{"formula": "B diffusion along the Mo Σ13(431)[-111] symmetric tilt GB (bcc)", "xc": "r²SCAN", "remark": "this method missed its lab check", "energy of the substitutional B above the most stable state of B there [eV]": 1.12, "energy of the interstitial B above the most stable state of B there [eV]": 0.00}